dissociation of adsorbed HCHO into adsorbed HCO and H on Mo(110) with 1.7 preadsorbed ethylbenzene molecules per nm², 1.75 nm² cell, PhEt: ethylbenzene
functional: harmonic transition-state theory on rev-vdW-DF2
remark: this method missed its lab check on clean surfaces' barriers; the search may have missed a lower arrangement of the layer
decadic logarithm of the forward rate coefficient in s⁻¹ at 200 °C: 10.1
decadic logarithm of the forward rate coefficient in s⁻¹ at 300 °C: 10.7
decadic logarithm of the forward rate coefficient in s⁻¹ at 400 °C: 11.1
log10(k<sub>rev</sub>/s⁻¹) at 300 °C, per site at unit coverages: 5.3

a-In-Ga-O (cation ratio In:Ga = 1:5), O atom (bonded to 3 Ga at 1.83 to 1.96 Å), non-defective cell, melt-quench realization 6
functional: r²SCAN
remark: such values missed their lab check; a learned potential made the glass
¹⁷O quadrupole coupling C_Q (eQV_zz/h): 6.15 MHz
quadrupolar asymmetry parameter η<sub>Q</sub>: 0.10

reaction SiH<sub>3</sub>Cl* → SiH<sub>3</sub>* + Cl* on Ru/Si-terminated CsCl-type RuSi(110) precovered with 12.3 F per nm², periodic surface cell of 0.97 square nanometres
functional: harmonic transition-state theory on rev-vdW-DF2
remark: this method missed its lab check on clean surfaces' barriers; the layer has a lower arrangement that the search missed; the barrier may be far too high, as the path may not begin at the reactant's lowest pose; the surface itself rearranges; counts from the reactant's rearranged layer; the top may be too high, as its layer is in a higher form than the reactant's; may include a further rebuilding of the surface; only an estimate, as no saddle converged
log10 of the reactive uptake coefficient at 300 °C, excluding site blocking by the layer: -12.5

tungsten silicide in No. 139, bismuth incorporated on the tungsten sublattice (Bi<sub>W</sub>), rich limits from the elemental reference phases or the onset of spontaneous vacancy formation, neglecting secondary compound phases
functional: RPBE on r2SCAN geometries
remark: not checked against measurements; may not be converged with the cell's size
heat of solution of bulk bismuth at the W-rich limit: 7.50 eV
heat of solution of bulk bismuth at the Si-rich limit: 6.59 eV

a-Ga-Zn-O (cation ratio Ga:Zn = 1:5), O atom (neighbours Ga at 1.79 Å (which has 4 O), Zn at 1.92 Å (3 O), Zn at 1.93 Å (4 O); 2.71 Å from the defect) at an O vacancy (charge 0; the missing O was bonded to 1 Ga and 2 Zn; nearest metals Ga at 1.6 Å, Zn at 1.6 Å, Zn at 1.7 Å, Zn at 3.2 Å and Ga at 3.3 Å), broadened by 1 eV, energy scale aligned to the experimental peak of ZnO
functional: r2SCAN with a full core hole
remark: not checked against measurements; a learned potential made the glass
maximum cross section σ<sub>max</sub> of the sole O K-edge absorption peak: 1.18 Mb

gaseous Zr(NHMe)(NMe2)3, name: tris(dimethylamido)(methylamido)zirconium
functional: ωB97M-V//ωB97X-D3(BJ)
remark: not checked against measurements
ionization energy without geometry relaxation: 7.46 eV
ionization energy (adiabatic): 6.80 eV

As-substituted Si<sub>3</sub>Ge (P-4m2, 0.521% of Si atoms replaced, dopant density 1.9×10²⁰ cm⁻³), ordered (non-random) alloy, ordered array of neutral dopants, site adjacent to 2 Si and 2 Ge atoms, undoped-host r2SCAN cell, site point group C2v
functional: r²SCAN
remark: the same calculation in HSE06 missed its lab check; another form is close in energy, and other methods may prefer it
relative change in optical effective mass due to spin-orbit coupling for the undoped host with rigid bands at the same electron density: 0.0 %

N diffusing outward at the Nb(110) surface, 1.6 nitrogen atoms per square nanometer, reaching the best surface site from the best buried site no deeper than 2.15 Å
functional: RPBE on rescaled rev-vdW-DF2 geometries
remark: the same calculation in rev-vdW-DF2 missed its lab check
E<sub>a</sub> (overall, without ZPE): 0.73 eV

fourth transition state in the aqueous oxidation of the Ge-Sn bond of GeF3-SnH3 (a cluster model of GeSn) by HO2⁻, 3 further explicit waters, etchant at 1 mol/L, multistep oxidation; at this point: Sn-O forms, Ge-Sn breaks and Ge-O breaks
functional: B3LYP-D4/C-PCM
distance between the central Ge and the leaving Sn: 2.820 Å
magnitude of the imaginary frequency ν‡: 73 cm⁻¹

(110) surface of copper, initially bare, with 1.4 nitrogen atoms added per square nanometer, recoil ejection of N from the surface, topmost N, bonded to 5 Cu atoms of the slab, initial velocity along the outward normal, 0.72 nm² supercell, T = 0 K
functional: r2SCAN molecular dynamics
remark: this method missed its lab check on differences between elements' cohesive energies
threshold energy for recoil ejection: 4.66 eV
threshold recoil energy normalized to the frozen-atom removal energy: 1.03

(2×1) Ge(100) with H on every dimer atom, one each, etch step Br(g) → Br (on its neighbour Ge), with none of the surface's bonds parted (the first reaction of Br• near the Ge-Ge back bond of (*Ge)GeBr3; once the site has reacted with 2 HBr), in-plane supercell area: 1.28 nm2
functional: r2SCAN+rVV10
remark: not checked against measurements; its electronic state is in doubt; without the halogen atom's spin-orbit coupling
energy of the product relative to the separated reactants: -0.89 eV

AlI(N(CH<sub>3</sub>)<sub>2</sub>)2(ads) on Al-terminated ZrAl<sub>3</sub>(110) in the D0₂₃ structure
functional: optB88-vdW//rev-vdW-DF2
remark: the same calculation in rev-vdW-DF2 missed its lab check; some starts fell apart, so it may be short-lived
E<sub>ad</sub> (negative = bound): -3.11 eV
formation energy (reference states: Al(s), CH<sub>4</sub>(g), NH<sub>3</sub>(g), HI(g), H<sub>2</sub>(g)): -1.12 eV

CH<sub>3</sub> adsorbed on the Al/Ir-terminated (110) surface of IrAl precovered with Al at 3.9 nm⁻², periodic surface cell of 1.02 square nanometres
functional: rev-vdW-DF2
total net Bader charge summed over the adsorbate atoms: -0.72 e
ΔΦ<sub>ads</sub>: 0.00 eV
largest harmonic frequency of the adsorbed species: 3014 cm⁻¹

substitutional W on the Si site near the Si<sub>3</sub>N<sub>4</sub> surface covered with SiO<sub>2</sub>, layer: amorphous SiO<sub>2</sub>, distance from interface 2: 1.2 Å, bonded atoms: 1 N + 3 O
functional: r²SCAN
remark: one site in one model; includes a wider rearrangement of the stack; not converged with the cell's size; the same calculation in HSE06 missed its lab check
thermodynamic transition level ε(0/-2) relative to the valence band maximum of amorphous Si<sub>3</sub>N<sub>4</sub>: 2.72 eV

non-crystalline Ta<sub>2</sub>O<sub>5</sub> with 4.7 surface OH per nm², reaction O-H* + Zr(NEtMe)4 → O-Zr(NEtMe)3* + HNEtMe (first ligand exchange), 1.27 nm² simulation cell
functional: r2SCAN+rVV10
remark: one patch of a glass that a learned potential made
d(Zr-O) of the new bond, product: 2.02 Å

GaP (F-43m) with Ge on 1.56% of the P sites (3.9×10²⁰ cm⁻³), periodic array of neutral dopants, at the undoped r2SCAN lattice
functional: r²SCAN
remark: not checked against measurements
mean stress-free linear lattice strain: 0.072 %
solute lattice expansion coefficient (linear strain per solute number density): 1.86 Å³
computed band gap change due to dopant-induced lattice strain alone: 0.004 eV

anatase TiO2 (I41/amd) with Ce on 1.56% of the Ti sites (4.6×10²⁰ cm⁻³), periodic array of neutral dopants, at the undoped r2SCAN lattice, no spin-orbit coupling
functional: r²SCAN
remark: not checked against measurements
free carriers per dopant in the host bands: 0.00

aqueous cleavage of the Si-F bond of Si(SiH3)3-F (a cluster model of silicon after a halogen's etch) by HO2⁻ (keeping its O-O bond), 3 added explicit waters, c(etchant) = 1 mol/L, along the associative path
functional: ωB97M-V/SMD//B3LYP-D4
remark: this method missed its lab check; another of the molecules may react from a side branch more easily
ΔG‡(25 °C, largest rise from reactants or any earlier minimum): 35.5 kJ mol⁻¹
log10 of the pseudo-first-order Eyring rate constant per bond in s⁻¹ at 25 °C and 1 mol/L etchant: 6.6

Mo diffusion along the Σ11 (113)[1-10] symmetric tilt grain boundary in fcc Rh
functional: RPBE
remark: the same calculation in r2SCAN missed its lab check
E<sub>segr</sub> vs the solute in its ground-state site in bulk Rh (<0 = bound): -0.01 eV

short-circuited Rh/o-Hf<sub>0.5</sub>Zr<sub>0.5</sub>O<sub>2</sub>/Rh heterostructure (polar Pca2_1 phase, all layers (111)-oriented), 6 cation planes thick, ordered alloy, fcc Rh strained to fit the film, abrupt single-domain model, polarization counted from cubic fluorite, with 1/2 O removed for each outermost cation at its top interface, polarized away from the top interface
functional: r2SCAN+rVV10
remark: not checked against measurements
fraction of the bulk out-of-plane polarization retained at the center of the film: 111 %

baddeleyite (zirconium(IV) oxide), hafnium-fluorine pair (Hf<sub>Zr</sub>–F<sub>O</sub>), charge 0, spin 1/2, on the O site with 3 Zr at a mean 2.09 Å, about C1 symmetry, nucleus: Zr with 6 O at 2.12 to 2.26 Å and 1 F at 2.23 Å, with the most spin
functional: PBEsol on HSE06 geometries
remark: hardly checked against measurements for such a metal; much of the isotropic part may be the PAW potential's error; the isotropic part is numerically unsure by about 3 MHz; the orbital term is left out, and may be large; the isotropic part lacks core polarization
isotropic component of the ⁹¹Zr hyperfine tensor: 47.8 MHz

a-In-Zn-O (cation ratio In:Zn = 5:1), O atom (bonded to 3 In and 1 Zn; 3.84 Å from the defect) at interstitial H (charge -1; as H on metal; nearest metals In at 1.8 Å, In at 1.9 Å, In at 2.1 Å, Zn at 3.1 Å and In at 3.4 Å)
functional: LAK on r2SCAN geometries
remark: such values missed their lab check; a learned potential made the glass; the structure isn't a minimum in HSE06; usually not the lowest form at this charge; the sign means little, as η is near 1
¹⁷O quadrupole coupling C_Q (eQV_zz/h): -1.75 MHz

amorphous In-Ga-Zn-O (In:Ga:Zn = 3:2:1), In atom (bonded to 6 O; 3.65 Å from the defect) (the lower in coupling of 2 such) at interstitial H (charge -1; as H on metal; nearest metals Ga at 1.6 Å, Ga at 2.9 Å, In at 3.0 Å, Zn at 3.5 Å and Ga at 3.5 Å)
functional: r²SCAN
remark: such values missed their lab check, which had only other elements; a learned potential made the glass; usually not the lowest form at this charge
¹¹⁵In quadrupole coupling C_Q (eQV_zz/h): -115 MHz
quadrupolar asymmetry parameter η<sub>Q</sub>: 0.45

alpha-aluminum(III) oxide, hydrogen-gallium pair (H<sub>i</sub>–Ga<sub>Al</sub>), charge 0, spin 1/2, about C3 symmetry, nucleus: O with 3 Al at 1.85 to 1.95 Å, 1 Ga at 1.93 Å and 1 H at 2.07 Å, 2.07 Å from the atom with the most spin, mean of 3 alike
functional: HSE06
remark: this charge is never the stable one
p-projected spin magnetization within the atom's PAW sphere: 0.052 electrons

Th diffusion along the coincident-site Ir(111)/TaN(0001) heterointerface (Ta-terminated, WC-type TaN), periodic interface cell with 16:13 surface cells, 13.9° between the lattices, TaN strain 2.7% × 2.7%
functional: GGA-PBEsol
remark: the same calculation in r2SCAN missed its lab check; an idealized interface
Q = E<sub>f</sub> + E<sub>m</sub> along [-101] (E<sub>f</sub> = 0 if no defect must form): 2.95 eV
Q = E<sub>f</sub> + E<sub>m</sub> along [1-21] (E<sub>f</sub> = 0 if no defect must form): 2.95 eV
minimum activation energy over directions, referenced to bulk diffusion: -0.43 eV
E<sub>a</sub>,gb(min) − E<sub>a</sub>,bulk + ΔE<sub>seg</sub>: -1.11 eV

Si<sub>3</sub>H<sub>8</sub>* → SiH<sub>3</sub>SiH<sub>2</sub>SiH<sub>2</sub>* + H* on I-precovered, Si-terminated TaSi<sub>2</sub>(10-12) (6.5 I/nm²), periodic surface cell of 1.53 square nanometres
functional: harmonic transition-state theory on RPBE//rev-vdW-DF2
remark: the surface itself rearranges; the search may have missed a lower arrangement of the layer; the barrier may be far too high, as the top wasn't joined to the reactant; no saddle, as the path falls straight to the products; further bonds break past the saddle
log10 of the reactive uptake coefficient at 300 °C, excluding site blocking by the layer: -33.4

Si0.5Ge0.5(100)-(2×1), with one H on each dimer atom, then modified (H replaced by F: 1.6 per nm²), recoil ejection of SiF from the surface, kick along the outward normal to the group SiF as a whole, which has 1 Si-Si and 2 Si-Ge bonds to the surface and whose Si lies 1.55 Å below the highest atom, 1.22 nm² cell at 0 K, one trajectory after a recoil of 7.872 eV
functional: r2SCAN molecular dynamics
kinetic energy of the SiF centre-of-mass motion normal to the surface after 10.3 fs: 6.72 eV
kinetic energy of the SiF centre-of-mass motion normal to the surface after 19.3 fs: 4.93 eV
kinetic energy of the SiF centre-of-mass motion normal to the surface after 32.8 fs: 3.08 eV
kinetic energy of the SiF centre-of-mass motion normal to the surface after 47.8 fs: 2.35 eV
kinetic energy of the SiF centre-of-mass motion normal to the surface after 64.3 fs: 1.83 eV
kinetic energy of the SiF centre-of-mass motion normal to the surface after 83.8 fs: 1.29 eV

bare Al(111) slab, surface Al atom (bonded to 6 Al, and to F of the adsorbate; 0.4 Å above the adsorbate-free surface's top heavy atom; one of 2 alike) beside reacted F2 (split into 2 × F (on Al)), at a coverage of 0.91/nm²
functional: r2SCAN on r2SCAN+rVV10 geometries
remark: other products may be lower
atoms-in-molecules (AIM) charge on Al in the ground state: 1.02 e
Al Bader charge (core-hole state, incl. hole charge): -0.16 e

AlF overlayer on Ir(100), periodic surface cell of 1.19 square nanometres
functional: r2SCAN+rVV10//rev-vdW-DF2
remark: not checked against measurements; lies above a mixture of thinner and denser layers in rev-vdW-DF2
average E<sub>ads</sub> at 5.0 adsorbates/nm², negative for exothermic adsorption: -4.93 eV

H<sub>2</sub>* + I* → HI* + H* on an Si-terminated Mo<sub>5</sub>Si<sub>3</sub>(110) slab
functional: r2SCAN+rVV10//rev-vdW-DF2
remark: not checked against measurements
reaction energy at infinite separation of the adsorbed species: 0.92 eV

metathesis reaction Sc(C<sub>2</sub>H<sub>5</sub>)<sub>2</sub>Br + Zn(C<sub>2</sub>H<sub>5</sub>)<sub>2</sub> → Sc(C<sub>2</sub>H<sub>5</sub>)<sub>3</sub> + Zn(C<sub>2</sub>H<sub>5</sub>)Br in the gas phase
functional: PW6B95-D3(BJ)//ωB97X-D3(BJ)
remark: not checked against measurements
ΔH of reaction at 298 K: 65.6 kJ mol⁻¹

ordinary-density a-SiO<sub>2</sub> constructed with a bond-switching algorithm, reaction Si-O + HCl → Si-Cl + H-O of one molecule with one Si-O bond, for one representative 1.61 Å Si–O bond, attacked Si coordinated by 4 O, leaving O by 2 Si, Si–O–Si angle 146°
functional: PBE0-D3(BJ) on r2SCAN+rVV10 geometries
remark: the glass is a bond-switching model; the attacked bond doesn't fully break
computed supercell bandgap at the Γ point in the transition state: 7.23 eV
computed E<sub>g</sub> (supercell, Γ, product state): 7.52 eV